First-principles data

Sn₆H₁₆O₄P₂ (P-1) | HSE06+D3 | calculated smallest direct gap: 3.716 eV | hole mass (harmonic mean over directions): 1.349 m_e
WMoNb₂S₆Se₂ (P1), -3% biaxial strain in (001), no Poisson relaxation | r2SCAN+D3(BJ) | mean in-plane stress, positive in tension: -5.216 GPa
Ga₂Ni₄FeMn (P4/mmm), uniaxial strain ∥ [001]: +2% | DFT (PBEsol) | density of states within about 0.2 eV of the Fermi level: 0.683 states/eV per atom | spin polarisation near the Fermi level: -46.91 % | largest spin moment on one atom: 3.170 μB | energy relative to the unstrained cell: 0.985 meV/atom | uniaxial stress, positive in tension: 1.765 GPa
C₄H₁₀Br₂CuN₁₀ (P-1) | r2SCAN+D3(BJ) (remark: doubtful) | hole mass (harmonic mean over directions): 5.989 m_e
Fe₄Co₈Si₃Ge (Pm-3m) | r2SCAN-L | formation energy: -0.29 eV per atom
Hg₄Mg₂Se₄TeS (Cm) | PET-OMat-S (machine-learned potential) | formation energy: -0.50 eV per atom
arsenic trichloride (AsCl₃) (P2₁/c), under an applied pressure of 8 GPa | GLLB-SC (remark: doubtful) | electron effective mass: 1.33 electron masses
Ag2HgSnSSe3 (Cm) | optB88-vdW | formation energy: -0.27 eV per atom